DFT results

Within LDA (VWN), the (110) surface of cubic KNa2Sb [Fm-3m, no. 225] (13.6 Å thick film) (remark: doubtful: it includes the strain energy of another functional's geometry) is found to have a surface energy σ of 0.4 J m⁻².
Within r2SCAN meta-GGA, the (11-20) surface of rhombohedral CoPt2Cu [R3m, no. 160] (4.0 Å thick film) is found to have a surface energy σ of 2.1 J m⁻².
The (100) surface of orthorhombic Li4CuNCl2 [Immm, no. 71] (5.4 Å thick film) was studied in MACE-MPA-0+D3(BJ) (machine-learned potential), where its surface energy σ equals 1.0 J m⁻².
The (100) surface of tetragonal chromium monophosphide [I41md, no. 109] (7.5 Å thick film) was studied in DFT-LDA (remark: doubtful: it includes the strain energy of another functional's geometry), where its surface energy σ equals 3.0 J m⁻².